{"compound": "gallium nitride", "system": "Mg(Ga)–Mn(Ga) complex, charge 0, spin 3/2, about Cs symmetry, nucleus: Mn with 4 N at 1.81 to 1.94 Å, part of the defect and with the most spin", "method": "DD-PBE0 on HSE06 geometries", "remark": "transition-metal guests' couplings missed their lab check; the orbital term is left out, and may be large", "A_iso(⁵⁵Mn) [MHz]": -89.8, "axial hyperfine constant b(⁵⁵Mn) (A∥ = A_iso + 2b) [MHz]": -39.5}